* Si–N bond cleavage in Si(CH3)(NH2)2-NHSiH3 (SiCN cluster model) by HF with H3PO4 in aqueous solution, microsolvated by 3 additional H2O, c(preassociated etchant) = 1 mol/L, associative path: r²SCAN-D4/SMD//B3LYP-D4 (remark: this method missed its lab check; the change with temperature is unreliable; probably overstates the barrier, as another protonated group would leave first; another of the molecules may react from a side branch more easily; ωB97M-V's Si-N barriers are far below those from measured etch rates) per-bond log10 TST rate (rate in s⁻¹) for 1 M preassociated etchant at T = 80 °C 6.9, per-bond log10 TST rate (rate in s⁻¹) for 1 M preassociated etchant at T = 160 °C 8.0